{"formula": "Na4Dy3ScTe8 (sodium dysprosium scandium telluride)", "sg": "R-3m", "xc": "r2SCAN+rVV10", "ab-plane hole mass [mₑ]": 0.34, "hole effective mass along [001] [mₑ]": 2.5}
{"formula": "CoC34O4", "sg": "R-3m", "xc": "r2SCAN+rVV10", "ab-plane hole mass [mₑ]": 1.6, "hole effective mass along [001] [mₑ]": 0.90}
{"formula": "Ti2Ni2InBi intermetallic", "sg": "I-42d", "xc": "DFT (r2SCAN)", "ab-plane hole mass [mₑ]": 1.3, "hole effective mass along [001] [mₑ]": 1.3}
{"formula": "C13H9F2NO", "sg": "P-1", "xc": "r2SCAN+rVV10", "hole effective mass at 17° from [111] [mₑ]": 4.6, "hole effective mass at 30° from [10−1] [mₑ]": 7.2, "effective mass of holes at 12° to the b-axis [mₑ]": 30}
{"formula": "Mg2Cr2O7", "sg": "P-1", "xc": "r2SCAN+U", "hole effective mass at 7° from [110] [mₑ]": 4.9, "hole effective mass at 13° from [1−10] [mₑ]": 21}
{"formula": "C9H9Cl2N3O3S", "sg": "P-1", "xc": "r2SCAN+rVV10", "hole effective mass at 26° from [111] [mₑ]": 9.2, "hole effective mass at 13° from the a axis [mₑ]": 34}
{"formula": "K2Sm2NpSe6 (potassium samarium neptunium selenide)", "sg": "C2/m", "xc": "r2SCAN+rVV10", "effective mass of holes in the a direction [mₑ]": 2.7, "mh* along b [mₑ]": 11}
{"formula": "Fr2Cu2F7 (francium copper fluoride)", "sg": "C2/m", "xc": "DFT (r2SCAN)", "hole effective mass at 9° from the a axis [mₑ]": 4.1, "mh* (9° from c*) [mₑ]": 5.4, "mh* along b [mₑ]": 17}
{"formula": "CsNa2CuO2", "sg": "I4/mmm", "xc": "DFT (r2SCAN)", "ab-plane hole mass [mₑ]": 6.8, "hole effective mass along [001] [mₑ]": 1.8}
{"formula": "ZnGe2VO6", "sg": "P21/c", "xc": "r2SCAN+U", "mh* along b [mₑ]": 37, "mh* (3° from c*) [mₑ]": 48}
{"formula": "RbPuBr6 (rubidium plutonium bromide)", "sg": "C2/m", "xc": "r2SCAN+rVV10", "mh* along b [mₑ]": 1.1, "hole effective mass at 18° from the a axis [mₑ]": 1.1, "mh* (18° from c*) [mₑ]": 1.7}
{"formula": "V2K3Br2F5", "sg": "I4/mmm", "xc": "r2SCAN+U", "ab-plane hole mass [mₑ]": 30}
{"formula": "BaLaCuCmO5", "sg": "Cmmm", "xc": "DFT (r2SCAN)", "hole effective mass along [001] [mₑ]": 6.5}
{"formula": "ScBiGeO5", "sg": "C2/c", "xc": "DFT (r2SCAN)", "mh* along b [mₑ]": 0.94, "mh at 16° to the (100) plane normal [mₑ]": 1.5, "effective hole mass along a direction tilted 16° from the c axis [mₑ]": 4.6}
{"formula": "KTl2YCl6 (potassium thallium yttrium chloride)", "sg": "P21/c", "xc": "r2SCAN+rVV10", "mh at 7° to the (100) plane normal [mₑ]": 2.1, "mh* along b [mₑ]": 4.5, "effective hole mass along a direction tilted 7° from the c axis [mₑ]": 11}
{"formula": "Cm4O3Br4", "sg": "Pmm2", "xc": "r2SCAN+rVV10", "mh* along b [mₑ]": 1.9, "effective mass of holes in the a direction [mₑ]": 2.4}